| crystal | symmetry | functional | result |
|---|---|---|---|
| NbWNi14 | P4/mmm | r²SCAN | ρ × λ (worst axis) 25.2 ×10⁻¹⁶ Ω m²; transport spin polarisation 15 % |
| ScMg2Pd2Zn | Pmc21 | r²SCAN | ρ × λ (worst axis) 16.9 ×10⁻¹⁶ Ω m² |
| Ca2LaGaN | P4/mmm | r²SCAN | ρ × λ (worst axis) 37.2 ×10⁻¹⁶ Ω m² |
| silver nickel plutonium oxide (AgNiPuO6) | #163 | r2SCAN+U | ρ × λ (worst axis) 342 ×10⁻¹⁶ Ω m²; transport spin polarisation -27 % |
| intermetallic Ca2Pt3AgGa4 | #115 | r²SCAN | ρ × λ (worst axis) 24.2 ×10⁻¹⁶ Ω m² |
| intermetallic LaYNi2 | #38 | r²SCAN | ρ × λ (worst axis) 20.7 ×10⁻¹⁶ Ω m² |
| Zr4ZnAlN2 | P-6m2 | r²SCAN | ρ × λ (worst axis) 30.5 ×10⁻¹⁶ Ω m² |
| intermetallic Ca3LaPd2 | #26 | r²SCAN | ρ × λ (worst axis) 40.4 ×10⁻¹⁶ Ω m² |
| intermetallic GdMgAg | #189 | r²SCAN | ρ × λ (worst axis) 40.4 ×10⁻¹⁶ Ω m² |
| intermetallic FeIrZn | #44 | r²SCAN | ρ × λ (worst axis) 12.3 ×10⁻¹⁶ Ω m²; transport spin polarisation 52 % |
| intermetallic YSc4 | #139 | r²SCAN | ρ × λ (worst axis) 64.2 ×10⁻¹⁶ Ω m²; transport spin polarisation -2 % |
| iron tin germanide (Fe3SnGe) | #166 | r²SCAN | ρ × λ (worst axis) 18.5 ×10⁻¹⁶ Ω m²; transport spin polarisation 63 % |
| Ca2RhSn6 | Amm2 | r²SCAN | ρ × λ (worst axis) 46.4 ×10⁻¹⁶ Ω m² |
| Nb4W3Mo4 | C2/m | r²SCAN | ρ × λ (worst axis) 9.90 ×10⁻¹⁶ Ω m² |
| V4W3Mo4 | I4/mmm | r²SCAN | ρ × λ (worst axis) 12.3 ×10⁻¹⁶ Ω m² |
| LaFe | R-3m | r2SCAN+rVV10 | ρ × λ (worst axis) 39.4 ×10⁻¹⁶ Ω m² |